Simulation summary

According to r2SCAN molecular dynamics, the recoil ejection of SiCl3 from the surface of H/Si(111) (initially one H atop each surface Si) with 3.5 × 10¹⁴ cm⁻² of added HCl (kick along the outward normal to the group SiCl3 as a whole, which has 1 Si-Si bond to the surface and whose Si lies 1.10 Å below the highest atom, 1.15 nm² cell at 0 K) (remark: not checked against measurements) has an estimated asymptotic outward kinetic energy of SiCl3 for an initial recoil energy of 3.779 eV of 0.00 eV, an estimated asymptotic outward kinetic energy of SiCl3 for an initial recoil energy of 3.987 eV of 0.13 eV and an estimated asymptotic outward kinetic energy of SiCl3 for an initial recoil energy of 4.206 eV of 0.30 eV.